Relaxed structures from a DFT study of Sn on Se's site in Ge4Se3S (P-1)

They can include metastable forms and reference structures, such as a clean host or a free molecule. Learned potentials proposed many of the starting structures, and made any amorphous part.

A periodic cell (Ge32S8Se23Sn, charge +2), relaxed in r2SCAN+rVV10 with forces of up to 0.11 eV/Å left:
64
Lattice="-11.7588 0.0165 -0.0215 3.5389 -2.9523 -10.8487 -3.7098 -11.5476 0.0072" pbc="T T T"
Ge -5.909 -13.405 -9.565
Ge -6.908 -7.721 -9.604
Ge -1.048 -7.688 -9.578
Ge -3.473 -10.531 -9.499
Ge -11.917 -13.373 -9.413
Ge -9.24 -10.628 -9.408
Ge 1.43 -4.882 -9.374
Se -2.537 -13.859 -9.259
Se -9.407 -8.092 -9.268
Ge -4.37 -4.829 -9.302
Se -0.077 -10.965 -9.236
Se -5.984 -10.887 -9.227
Se -3.549 -8.003 -9.232
Se -6.914 -5.156 -9.163
Se -1.076 -5.163 -9.216
Se -8.364 -13.83 -9.1
S -3.038 -10.918 -7.111
Se -6.48 -7.955 -7.076
Se -1.733 -2.218 -7.056
S -8.86 -10.888 -7.036
Se -0.617 -8.038 -7.038
S -9.92 -5.212 -7.03
S -3.972 -5.17 -6.967
Se -7.568 -2.25 -7
Ge -2.985 -13.312 -6.764
Ge -6.461 -10.479 -6.714
Ge -0.672 -10.537 -6.742
Ge -9.841 -7.656 -6.745
Ge -3.958 -7.599 -6.709
Ge -1.592 -4.766 -6.702
Ge -8.705 -13.26 -6.577
Ge -7.583 -4.84 -6.579
Ge -8.809 -1.352 -4.837
Ge -6.911 -12.643 -4.19
Ge -1.935 -7.023 -4.23
Ge -11.187 -4.036 -4.235
Ge -10.361 -9.661 -4.138
Ge -4.469 -9.748 -4.113
Ge -7.869 -6.836 -4.131
Ge -5.339 -3.942 -4.085
S -8.777 -3.643 -3.964
Se -10.243 -12.245 -3.907
S -2.038 -9.47 -3.886
Se -11.147 -6.586 -3.897
Se -4.407 -12.305 -3.823
S -7.961 -9.239 -3.847
Se -5.304 -6.487 -3.833
S -2.961 -3.464 -3.802
Se -2.301 -6.704 -1.663
Se -11.544 -3.732 -1.734
Se -3.784 -0.512 -1.695
Se -5.006 -9.366 -1.639
Se -10.926 -9.329 -1.629
Ge -13.461 -9.218 -1.572
Se -8.259 -6.36 -1.641
Se -5.853 -3.534 -1.628
Ge -7.565 -9.542 -1.492
Ge -8.379 -3.821 -1.525
Ge -2.334 -3.677 -1.468
Ge -10.785 -6.767 -1.356
Ge -0.907 -1.477 -1.434
Ge -6.232 -1.019 -1.401
Ge -4.86 -6.849 -1.345
Sn -10.346 -0.336 -0.504

A periodic cell (Ge32S8Se23Sn, charge +2, atomic moments summing to 1.2 μB), relaxed in r2SCAN+rVV10:
64
Lattice="-11.7588 0.0165 -0.0215 3.5389 -2.9523 -10.8487 -3.7098 -11.5476 0.0072" pbc="T T T"
Ge -5.887 -13.406 -9.583
Ge -6.934 -7.703 -9.555
Ge -1.086 -7.691 -9.57
Ge -11.816 -13.391 -9.461
Ge -3.485 -10.538 -9.512
Ge -9.247 -10.627 -9.408
Ge 1.421 -4.902 -9.441
Se -2.458 -13.871 -9.286
Se -0.056 -10.966 -9.251
Se -9.434 -8.097 -9.251
Ge -4.42 -4.855 -9.306
Se -5.99 -10.89 -9.228
Se -3.586 -8.014 -9.244
Se -1.105 -5.169 -9.242
Se -8.335 -13.847 -9.056
Se -6.964 -5.174 -9.112
S -3.015 -10.938 -7.129
S -9.951 -5.204 -7.078
Se -1.697 -2.228 -7.074
S -8.856 -10.896 -7.012
Se -6.502 -7.988 -7.043
Se -0.647 -8.04 -7.044
S -3.983 -5.184 -6.971
Se -7.556 -2.268 -6.994
Ge -2.943 -13.329 -6.802
Ge -0.652 -10.544 -6.771
Ge -6.455 -10.508 -6.704
Ge -9.88 -7.627 -6.737
Ge -3.969 -7.611 -6.713
Ge -1.598 -4.779 -6.724
Ge -7.603 -4.869 -6.602
Ge -8.727 -13.254 -6.511
Ge -8.812 -1.351 -4.852
Ge -10.268 -9.715 -4.165
Ge -7.919 -6.908 -4.166
Ge -2.01 -6.937 -4.214
Ge 0.436 -3.998 -4.184
Ge -3.147 -1.143 -4.185
Ge -4.403 -9.698 -4.108
Ge -5.422 -3.965 -4.141
Se -10.213 -12.264 -3.865
Se -4.311 -12.267 -3.879
Se -11.261 -6.507 -3.852
Se -5.397 -6.51 -3.867
S -8.92 -3.61 -3.929
S -1.999 -9.361 -3.788
S -7.883 -9.32 -3.821
S -3.043 -3.536 -3.831
Se -10.78 -9.326 -1.65
Se -2.497 -6.452 -1.694
Se -8.319 -6.378 -1.668
Se -11.845 -3.573 -1.699
Se -5.95 -3.586 -1.659
Se -3.601 -0.661 -1.67
Se -4.923 -9.342 -1.632
Ge -7.456 -9.657 -1.455
Ge -13.288 -9.215 -1.487
Ge -2.609 -3.922 -1.469
Ge -8.478 -3.836 -1.521
Ge -0.569 -1.153 -1.453
Ge -5.004 -6.798 -1.367
Ge -10.801 -6.796 -1.334
Ge -6.096 -1.082 -1.345
Sn -9.913 -0.229 -0.56

A periodic cell (Ge32S8Se23Sn, charge +4), relaxed in r2SCAN+rVV10 with forces of up to 0.12 eV/Å left:
64
Lattice="-11.7588 0.0165 -0.0215 3.5389 -2.9523 -10.8487 -3.7098 -11.5476 0.0072" pbc="T T T"
Ge -11.843 -13.324 -9.713
Ge -5.968 -13.331 -9.559
Ge -1.022 -7.651 -9.572
Ge -3.502 -10.542 -9.529
Ge -6.934 -7.662 -9.482
Ge -9.32 -10.564 -9.407
Ge 1.396 -4.746 -9.437
Se -2.547 -13.757 -9.286
Se -0.115 -10.857 -9.273
Se -3.561 -7.966 -9.266
Ge -4.487 -4.767 -9.25
Se -8.43 -13.788 -9.235
Se -6.023 -10.833 -9.215
Se -9.426 -8.031 -9.239
Se -6.992 -5.124 -9.247
Se -1.112 -5.113 -9.191
S -3.043 -10.819 -7.148
Se -0.709 -7.918 -7.058
S -9.944 -5.115 -7.12
Se -7.552 -2.266 -7.142
S -8.926 -10.91 -7.039
Se -1.775 -2.128 -7.012
Se -6.627 -7.952 -6.95
S -4.14 -5 -6.898
Ge -8.773 -13.307 -6.756
Ge -2.966 -13.218 -6.833
Ge -0.661 -10.447 -6.813
Ge -7.564 -4.817 -6.777
Ge -6.542 -10.501 -6.705
Ge -9.932 -7.527 -6.748
Ge -1.753 -4.637 -6.542
Ge -4.249 -7.379 -6.175
Ge -12.496 -12.823 -5.126
Ge -2.915 -1.268 -4.454
Ge -4.336 -9.725 -4.178
Ge -8.003 -7.003 -4.248
Ge -5.397 -3.937 -4.219
Ge -1.964 -6.93 -4.148
Ge 0.33 -3.852 -4.145
Ge -10.462 -9.769 -4.032
Se -4.131 -12.239 -3.859
Se -5.423 -6.501 -3.91
S -2.94 -3.673 -3.901
S -9.071 -3.367 -3.878
S -8.033 -9.401 -3.789
S -1.964 -9.354 -3.782
Se -11.256 -6.401 -3.845
Se -10.539 -12.292 -3.54
Sn -8.954 -1.802 -1.831
Se -3.363 -0.763 -1.768
Se -4.964 -9.368 -1.704
Se -8.302 -6.531 -1.654
Se -10.939 -9.201 -1.555
Se -2.432 -6.565 -1.619
Se -5.66 -3.751 -1.596
Se -11.861 -3.419 -1.646
Ge -2.598 -3.939 -1.47
Ge -7.47 -9.751 -1.442
Ge -13.441 -9.213 -1.415
Ge -4.955 -6.877 -1.317
Ge -10.837 -6.662 -1.315
Ge -0.668 -0.965 -1.33
Ge -7.941 -4.304 -0.707
Ge -5.622 -1.361 -0.71

A periodic cell (Ge32S8Se23Sn, charge -1, atomic moments summing to 0.6 μB), relaxed in r2SCAN+rVV10 with forces of up to 0.13 eV/Å left:
64
Lattice="-11.7588 0.0165 -0.0215 3.5389 -2.9523 -10.8487 -3.7098 -11.5476 0.0072" pbc="T T T"
Ge -4.735 -4.615 -10.02
Ge -11.736 -13.469 -9.539
Ge -5.872 -13.425 -9.522
Ge -9.295 -10.591 -9.482
Ge -6.97 -7.658 -9.544
Ge -1.088 -7.654 -9.489
Ge -3.402 -10.54 -9.415
Ge 1.333 -4.821 -9.448
Se -8.38 -13.731 -9.259
Se -7.132 -5.136 -9.283
Se -2.479 -13.837 -9.19
Se -0.049 -10.953 -9.208
Se -5.924 -10.886 -9.226
Se -9.464 -8.048 -9.24
Se -3.568 -8.029 -9.173
Se -1.178 -5.148 -9.166
S -8.839 -10.95 -7.075
S -9.91 -5.176 -7.084
S -2.952 -10.948 -7.04
Se -6.538 -7.969 -7.032
Se -0.626 -8.018 -6.994
S -4.089 -5.131 -7.045
Se -7.568 -2.246 -7.05
Se -1.756 -2.196 -7.021
Ge -7.503 -4.788 -6.776
Ge -5.045 -1.833 -6.753
Ge -2.919 -13.354 -6.677
Ge -12.33 -10.554 -6.726
Ge -6.473 -10.52 -6.738
Ge -9.863 -7.576 -6.734
Ge -4.023 -7.465 -6.66
Ge -1.784 -4.754 -6.665
Ge -10.212 -9.738 -4.169
Ge -7.919 -6.924 -4.154
Ge -2.063 -6.919 -4.178
Ge -5.447 -3.973 -4.211
Ge 0.415 -3.996 -4.182
Ge -9.031 -1.186 -4.214
Ge -3.174 -1.131 -4.16
Ge -4.341 -9.735 -4.129
Se -10.203 -12.275 -3.867
Se -11.291 -6.497 -3.863
S -8.957 -3.598 -3.866
Se -4.357 -12.291 -3.832
S -7.834 -9.348 -3.806
S -1.967 -9.306 -3.774
Se -5.411 -6.508 -3.825
S -3.092 -3.54 -3.813
Se -10.714 -9.306 -1.671
Se -8.335 -6.442 -1.658
Se -2.51 -6.433 -1.662
Se -11.932 -3.628 -1.683
Se -6.013 -3.547 -1.676
Se -4.865 -9.37 -1.635
Se -3.549 -0.672 -1.643
Ge -8.518 -3.878 -1.49
Sn -9.369 -0.666 -1.522
Ge -7.39 -9.688 -1.418
Ge -13.218 -9.563 -1.421
Ge -10.812 -6.815 -1.351
Ge -2.68 -3.937 -1.432
Ge -0.233 -1.181 -1.374
Ge -6.067 -1.039 -1.366
Ge -4.981 -6.838 -1.309

A periodic cell (Ge32S8Se23Sn, charge +1, atomic moments summing to 0.6 μB), relaxed in r2SCAN+rVV10 with forces of up to 0.10 eV/Å left:
64
Lattice="-11.7588 0.0165 -0.0215 3.5389 -2.9523 -10.8487 -3.7098 -11.5476 0.0072" pbc="T T T"
Ge -11.807 -13.385 -9.603
Ge -5.859 -13.439 -9.497
Ge -9.333 -10.561 -9.473
Ge -6.959 -7.688 -9.529
Ge -1.1 -7.673 -9.499
Ge 1.343 -4.785 -9.479
Ge -3.472 -10.555 -9.44
Ge -4.453 -4.851 -9.355
Se -8.366 -13.846 -9.248
Se -2.534 -13.796 -9.23
Se -5.976 -10.916 -9.209
Se -0.108 -10.898 -9.199
Se -9.471 -8.016 -9.236
Se -3.603 -8.024 -9.22
Se -6.993 -5.153 -9.24
Se -1.173 -5.142 -9.218
S -8.885 -10.926 -7.089
S -3.019 -10.931 -7.057
S -9.952 -5.14 -7.117
Se -7.604 -2.235 -7.069
Se -6.545 -7.994 -7.022
Se -0.674 -8.007 -6.985
S -4.052 -5.159 -7.002
Se -1.742 -2.215 -6.981
Ge -8.786 -13.34 -6.765
Ge -7.575 -4.788 -6.752
Ge -2.943 -13.337 -6.747
Ge -6.504 -10.538 -6.714
Ge -0.642 -10.545 -6.72
Ge -9.901 -7.552 -6.737
Ge -4.02 -7.598 -6.706
Ge -1.656 -4.769 -6.715
Ge -8.845 -1.308 -4.608
Ge -10.236 -9.656 -4.167
Ge 0.365 -3.981 -4.175
Ge -4.339 -9.77 -4.056
Ge -2.066 -6.99 -4.112
Ge -7.938 -6.866 -4.136
Ge -5.433 -3.947 -4.146
Ge -3.135 -1.126 -4.052
Se -10.112 -12.244 -4.007
S -8.948 -3.645 -3.995
Se -11.318 -6.491 -3.856
S -7.867 -9.282 -3.793
Se -5.426 -6.48 -3.816
Se -4.316 -12.294 -3.674
S -1.968 -9.397 -3.669
S -3.076 -3.541 -3.743
Sn -9.377 -0.68 -1.857
Se -11.88 -3.668 -1.653
Se -6.039 -3.515 -1.668
Se -4.918 -9.355 -1.599
Se -10.691 -9.282 -1.64
Se -2.507 -6.483 -1.622
Se -8.381 -6.307 -1.631
Ge -8.546 -3.74 -1.63
Se -3.699 -0.632 -1.581
Ge -6.225 -1.016 -1.533
Ge -7.462 -9.636 -1.408
Ge -2.636 -3.986 -1.371
Ge -13.157 -9.612 -1.296
Ge -10.841 -6.764 -1.336
Ge -5.009 -6.829 -1.306
Ge -0.175 -1.233 -1.19

A periodic cell (Ge32S8Se23Sn, charge +3, atomic moments summing to 0.6 μB), relaxed in r2SCAN+rVV10 with forces of up to 0.12 eV/Å left:
64
Lattice="-11.7588 0.0165 -0.0215 3.5389 -2.9523 -10.8487 -3.7098 -11.5476 0.0072" pbc="T T T"
Ge -5.902 -13.391 -9.589
Ge -6.915 -7.728 -9.604
Ge -1.072 -7.666 -9.573
Ge -3.484 -10.53 -9.505
Ge -11.922 -13.307 -9.354
Ge -9.247 -10.638 -9.383
Ge 1.417 -4.879 -9.421
Se -2.522 -13.848 -9.259
Se -9.411 -8.106 -9.267
Ge -4.338 -4.88 -9.286
Se -6.001 -10.872 -9.248
Se -0.088 -10.916 -9.214
Se -3.569 -8.003 -9.247
Se -6.903 -5.144 -9.186
Se -1.095 -5.141 -9.233
Se -8.356 -13.871 -9.083
S -3.051 -10.904 -7.111
Se -6.491 -7.956 -7.077
S -9.92 -5.203 -7.077
Se -1.75 -2.201 -7.072
S -8.86 -10.895 -7.013
Se -0.636 -8.005 -7.037
S -3.973 -5.181 -6.958
Se -7.581 -2.246 -6.974
Ge -3.001 -13.294 -6.759
Ge -6.452 -10.486 -6.729
Ge -0.687 -10.504 -6.722
Ge -9.855 -7.629 -6.747
Ge -3.964 -7.616 -6.721
Ge -1.593 -4.749 -6.715
Ge -7.579 -4.85 -6.637
Ge -8.732 -13.261 -6.533
Ge -8.818 -1.344 -4.808
Ge -1.956 -6.976 -4.283
Ge -11.242 -3.991 -4.256
Ge -10.31 -9.694 -4.166
Ge -7.88 -6.902 -4.165
Ge -3.156 -1.184 -4.165
Ge -4.468 -9.725 -4.13
Ge -5.354 -4.001 -4.122
Se -10.23 -12.251 -3.865
Se -4.348 -12.289 -3.854
S -2.03 -9.425 -3.875
Se -11.2 -6.522 -3.902
S -8.843 -3.624 -3.948
S -7.919 -9.312 -3.827
Se -5.337 -6.54 -3.849
S -2.969 -3.578 -3.795
Se -10.894 -9.276 -1.653
Se -2.376 -6.611 -1.686
Se -8.285 -6.378 -1.672
Se -11.701 -3.628 -1.728
Se -5.886 -3.591 -1.652
Se -3.663 -0.655 -1.666
Se -4.964 -9.382 -1.636
Ge -13.384 -9.168 -1.597
Ge -7.503 -9.649 -1.467
Ge -8.411 -3.843 -1.528
Ge -10.787 -6.73 -1.375
Ge -2.434 -3.946 -1.445
Ge -0.719 -1.282 -1.432
Ge -6.147 -1.09 -1.361
Ge -4.938 -6.857 -1.35
Sn -10.19 -0.143 -0.353

A periodic cell (Ge32S8Se23Sn, charge -2), relaxed in r2SCAN+rVV10 with forces of up to 0.26 eV/Å left:
64
Lattice="-11.7588 0.0165 -0.0215 3.5389 -2.9523 -10.8487 -3.7098 -11.5476 0.0072" pbc="T T T"
Ge -11.754 -13.421 -9.603
Ge -6.961 -7.637 -9.553
Ge -5.815 -13.505 -9.488
Ge -1.083 -7.683 -9.495
Ge 1.298 -4.808 -9.49
Ge -4.603 -4.737 -9.47
Ge -3.391 -10.595 -9.448
Ge -9.275 -10.54 -9.449
Se -2.519 -13.819 -9.33
Se -0.047 -10.873 -9.308
Se -8.323 -13.774 -9.154
Se -5.888 -10.963 -9.215
Se -3.57 -8.071 -9.202
Se -9.455 -8.01 -9.235
Se -1.221 -5.149 -9.225
Se -7.1 -5.144 -9.148
S -2.887 -11.024 -7.084
S -8.807 -10.851 -7.064
S -10.07 -5.136 -7.099
S -4.1 -5.143 -7.073
Se -6.504 -8.012 -7.044
Se -0.653 -8.026 -7.011
Se -1.651 -2.263 -7.003
Sn -7.638 -2.157 -6.943
Ge -12.27 -10.662 -6.839
Ge 0.916 -1.886 -6.831
Ge -8.723 -13.257 -6.657
Ge -6.446 -10.527 -6.733
Ge -9.946 -7.508 -6.735
Ge -4.009 -7.544 -6.7
Ge -7.685 -4.817 -6.656
Ge -1.703 -4.791 -6.726
Ge -8.852 -1.307 -4.624
Ge -6.865 -12.634 -4.16
Ge -7.936 -6.901 -4.218
Ge -10.231 -9.75 -4.135
Ge -4.344 -9.748 -4.124
Ge -2.063 -6.968 -4.11
Ge -11.333 -3.96 -4.123
Ge -5.472 -3.889 -4.119
Se -5.427 -6.446 -3.862
Se -10.148 -12.275 -3.815
Se -4.328 -12.247 -3.763
S -7.848 -9.353 -3.819
Se -11.31 -6.51 -3.821
S -8.944 -3.645 -3.844
S -3.09 -3.508 -3.794
S -1.992 -9.346 -3.705
Se -4.924 -9.307 -1.664
Se -10.739 -9.371 -1.635
Se -8.36 -6.428 -1.644
Se -2.506 -6.405 -1.634
Se -11.857 -3.551 -1.639
Se -6.019 -3.554 -1.625
Se -9.454 -0.667 -1.628
Se -3.61 -0.637 -1.604
Ge -8.541 -3.886 -1.457
Ge -7.446 -9.656 -1.436
Ge -5.01 -6.793 -1.355
Ge -2.617 -3.873 -1.429
Ge -13.289 -9.758 -1.307
Ge -10.829 -6.852 -1.31
Ge -6.112 -1.008 -1.311
Ge -0.13 -0.996 -1.236

A periodic cell (Ge32S8Se23Sn), relaxed in r2SCAN+rVV10:
64
Lattice="-11.7588 0.0165 -0.0215 3.5389 -2.9523 -10.8487 -3.7098 -11.5476 0.0072" pbc="T T T"
Ge -11.903 -13.335 -9.838
Ge -3.465 -10.568 -9.507
Ge -9.273 -10.546 -9.464
Ge -1.076 -7.713 -9.504
Ge -6.943 -7.571 -9.48
Ge 1.322 -4.854 -9.481
Se -2.602 -13.826 -9.43
Ge -5.904 -13.463 -9.444
Se -0.097 -10.84 -9.435
Ge -4.555 -4.745 -9.336
Se -5.961 -10.928 -9.195
Se -3.573 -8.059 -9.209
Se -9.434 -8.013 -9.236
Se -1.179 -5.183 -9.204
Se -8.391 -13.784 -9.036
Se -7.056 -5.057 -9.028
Sn -7.657 -2.185 -7.209
S -2.916 -11.021 -7.139
S -8.877 -10.801 -7.055
S -10.091 -5.165 -7.093
Ge -2.759 -13.408 -6.957
Ge -12.296 -10.713 -6.999
Se -0.634 -8.131 -7.001
Se -6.502 -7.973 -6.995
S -4.04 -5.161 -6.997
Se -1.612 -2.241 -6.969
Ge -6.498 -10.491 -6.704
Ge -9.925 -7.562 -6.733
Ge -3.981 -7.576 -6.685
Ge -1.64 -4.791 -6.692
Ge -8.826 -13.16 -6.498
Ge -7.775 -4.778 -6.511
Ge -4.294 -9.783 -4.202
Ge -7.928 -6.931 -4.198
Ge -5.424 -3.953 -4.171
Ge -3.07 -1.177 -4.213
Ge -10.267 -9.717 -4.114
Ge -2.014 -6.948 -4.14
Ge 0.402 -3.941 -4.069
Ge -9.049 -1.093 -4.045
Se -5.405 -6.493 -3.887
Se -10.219 -12.257 -3.81
Se -4.224 -12.3 -3.819
S -7.883 -9.388 -3.831
S -1.941 -9.369 -3.771
Se -11.272 -6.472 -3.826
S -3.033 -3.585 -3.819
S -8.962 -3.517 -3.777
Se -4.916 -9.348 -1.744
Se -2.478 -6.453 -1.659
Se -5.957 -3.589 -1.668
Se -3.533 -0.71 -1.663
Se -10.761 -9.331 -1.604
Se -8.343 -6.439 -1.644
Se -11.848 -3.556 -1.597
Se -9.413 -0.655 -1.56
Ge -7.425 -9.723 -1.475
Ge -13.283 -9.657 -1.406
Ge -4.993 -6.823 -1.39
Ge -8.47 -3.917 -1.41
Ge -2.617 -3.916 -1.431
Ge -10.833 -6.803 -1.317
Ge -6.016 -1.071 -1.315
Ge -0.16 -1.022 -1.307

A periodic cell (Ge32S8Se23Sn, charge +2), relaxed in r2SCAN+rVV10 with forces of up to 0.12 eV/Å left:
64
Lattice="-11.7588 0.0165 -0.0215 3.5389 -2.9523 -10.8487 -3.7098 -11.5476 0.0072" pbc="T T T"
Ge -0.406 -13.402 -10.364
Ge -6.972 -7.781 -9.591
Ge -1.104 -7.754 -9.509
Ge -4.548 -4.807 -9.488
Ge 1.307 -4.848 -9.532
Ge -6.066 -13.407 -9.436
Ge -3.466 -10.559 -9.416
Se -7.045 -5.25 -9.408
Se -2.652 -13.863 -9.311
Ge -9.24 -10.686 -9.252
Se -9.482 -8.132 -9.256
Se -1.188 -5.208 -9.254
Se -8.628 -13.852 -9.202
Se -6 -10.894 -9.193
Se -3.607 -8.033 -9.234
Se -11.72 -11.266 -8.833
Sn -7.157 -2.058 -7.542
S -9.952 -5.169 -7.168
Se -6.535 -7.885 -7.054
S -4.103 -5.11 -7.091
S -3.086 -10.897 -7.003
Se -0.67 -7.974 -7
Ge -7.633 -4.797 -6.983
Se -1.778 -2.198 -6.985
S -8.769 -10.708 -6.855
Ge -2.946 -13.326 -6.756
Ge -9.884 -7.59 -6.77
Ge -6.404 -10.399 -6.671
Ge -4.026 -7.5 -6.744
Ge -1.726 -4.754 -6.733
Ge -0.784 -10.419 -6.347
Ge -8.921 -12.877 -5.841
Ge -4.262 -9.831 -4.286
Ge -11.273 -3.971 -4.198
Ge -5.388 -3.942 -4.158
Ge -9.017 -1.155 -4.151
Ge -10.275 -9.626 -4.082
Ge -7.955 -6.887 -4.138
Ge -2.028 -6.901 -4.142
Ge -2.988 -1.179 -4.139
Se -4.109 -12.335 -3.88
Se -5.417 -6.49 -3.862
S -8.881 -3.558 -3.87
Se -10.217 -12.182 -3.75
S -1.933 -9.366 -3.838
S -7.898 -9.306 -3.777
Se -11.269 -6.505 -3.847
S -2.998 -3.59 -3.825
Se -4.955 -9.323 -1.709
Se -11.796 -3.607 -1.699
Se -5.894 -3.634 -1.655
Se -9.339 -0.706 -1.678
Se -10.781 -9.336 -1.59
Se -2.481 -6.485 -1.627
Se -8.359 -6.448 -1.638
Se -3.474 -0.692 -1.623
Ge -8.446 -3.912 -1.466
Ge -13.264 -9.732 -1.441
Ge -7.478 -9.705 -1.406
Ge -4.992 -6.76 -1.366
Ge -2.569 -3.938 -1.442
Ge -0.059 -1.125 -1.385
Ge -10.869 -6.783 -1.32
Ge -5.899 -1.166 -1.132

A periodic cell (Ge32S8Se23Sn, charge +4), relaxed in r2SCAN+rVV10:
64
Lattice="-11.7588 0.0165 -0.0215 3.5389 -2.9523 -10.8487 -3.7098 -11.5476 0.0072" pbc="T T T"
Ge -0.323 -13.25 -10.165
Ge -5.998 -13.298 -9.772
Ge -7.012 -7.63 -9.687
Ge -9.321 -10.638 -9.505
Ge -3.443 -10.517 -9.452
Ge -1.063 -7.647 -9.493
Ge -4.506 -4.798 -9.471
Ge 1.378 -4.792 -9.409
Se -8.494 -13.8 -9.324
Se -5.99 -10.77 -9.3
Se -9.476 -8.101 -9.279
Se -7.056 -5.059 -9.316
Se -0.081 -10.945 -9.174
Se -3.578 -7.988 -9.246
Se -1.127 -5.111 -9.161
Se -2.559 -13.816 -9.116
S -8.733 -10.983 -7.082
Se -6.574 -7.842 -7.115
S -9.863 -5.297 -7.056
S -4.085 -5.109 -7.081
Se -1.915 -2.114 -7.147
S -3.058 -10.829 -7.037
Se -0.696 -8.027 -6.99
Ge -8.263 -13.275 -6.897
Ge -7.525 -5.351 -6.902
Ge -6.413 -10.455 -6.803
Ge -9.948 -7.714 -6.766
Ge -4.009 -7.502 -6.763
Ge -0.664 -10.56 -6.683
Ge -1.738 -4.683 -6.717
Ge -3.031 -13.181 -6.627
Sn -6.872 -2.883 -5.669
Ge 0.46 -4.028 -4.252
Ge -4.348 -9.763 -4.185
Ge -10.249 -9.611 -4.173
Ge -2.019 -6.945 -4.173
Ge -7.942 -6.865 -4.094
Ge -3.184 -1.126 -4.106
Ge -12.886 -12.554 -4.026
Se -4.368 -12.295 -3.876
Se -11.245 -6.529 -3.887
Se -10.334 -12.217 -3.826
S -1.981 -9.385 -3.836
S -7.867 -9.273 -3.809
Se -5.373 -6.511 -3.778
Ge -5.295 -4.086 -3.82
S -3.059 -3.562 -3.771
S -8.901 -3.461 -3.815
Se -10.813 -9.345 -1.653
Se -11.8 -3.602 -1.746
Se -3.605 -0.634 -1.657
Se -4.938 -9.323 -1.605
Se -2.413 -6.496 -1.639
Se -8.352 -6.419 -1.635
Se -9.513 -0.644 -1.583
Ge -13.342 -9.639 -1.475
Se -5.947 -3.55 -1.533
Ge -7.496 -9.643 -1.427
Ge -10.871 -6.794 -1.358
Ge -8.478 -3.906 -1.386
Ge -0.239 -1.111 -1.367
Ge -2.515 -3.985 -1.325
Ge -6.08 -1.009 -1.33
Ge -4.901 -6.788 -1.215

A periodic cell (Ge32S8Se23Sn, charge -1, atomic moments summing to 0.6 μB), relaxed in r2SCAN+rVV10:
64
Lattice="-11.7588 0.0165 -0.0215 3.5389 -2.9523 -10.8487 -3.7098 -11.5476 0.0072" pbc="T T T"
Ge -11.818 -13.388 -9.729
Ge -5.881 -13.488 -9.457
Ge -3.422 -10.597 -9.463
Ge -9.274 -10.542 -9.453
Ge -1.073 -7.693 -9.5
Ge -6.948 -7.592 -9.502
Ge 1.307 -4.823 -9.479
Se -2.56 -13.822 -9.379
Se -0.066 -10.856 -9.375
Ge -4.578 -4.745 -9.363
Se -5.924 -10.943 -9.198
Se -3.567 -8.074 -9.211
Se -9.443 -8.008 -9.24
Se -1.205 -5.158 -9.23
Se -8.374 -13.783 -9.076
Se -7.079 -5.095 -9.069
S -2.889 -11.028 -7.095
S -8.845 -10.818 -7.054
S -10.084 -5.142 -7.096
Sn -7.712 -2.122 -7.071
Se -0.645 -8.059 -7.018
Se -6.502 -7.992 -7.006
S -4.068 -5.167 -7.019
Se -1.651 -2.255 -6.988
Ge -12.267 -10.718 -6.908
Ge 0.964 -1.874 -6.879
Ge -6.474 -10.509 -6.716
Ge -3.986 -7.575 -6.701
Ge -9.945 -7.529 -6.745
Ge -1.662 -4.786 -6.722
Ge -8.825 -13.197 -6.554
Ge -7.741 -4.756 -6.566
Ge -4.308 -9.78 -4.192
Ge -7.916 -6.927 -4.237
Ge -2.024 -6.945 -4.153
Ge -5.432 -3.953 -4.179
Ge -3.102 -1.169 -4.247
Ge -10.254 -9.719 -4.126
Ge 0.401 -3.943 -4.086
Ge -9.034 -1.12 -4.127
Se -5.403 -6.49 -3.873
Se -10.217 -12.257 -3.802
Se -4.261 -12.291 -3.817
S -7.87 -9.384 -3.828
S -1.952 -9.355 -3.768
Se -11.282 -6.477 -3.827
S -3.048 -3.574 -3.824
S -8.968 -3.531 -3.783
Se -4.905 -9.35 -1.724
Se -8.343 -6.436 -1.666
Se -2.479 -6.448 -1.662
Se -5.972 -3.585 -1.671
Se -3.555 -0.697 -1.67
Se -10.753 -9.333 -1.619
Se -11.86 -3.552 -1.616
Se -9.433 -0.656 -1.595
Ge -7.418 -9.716 -1.463
Ge -13.288 -9.673 -1.397
Ge -4.987 -6.834 -1.367
Ge -8.482 -3.919 -1.414
Ge -2.623 -3.909 -1.437
Ge -10.826 -6.808 -1.317
Ge -6.035 -1.061 -1.306
Ge -0.173 -1.005 -1.295
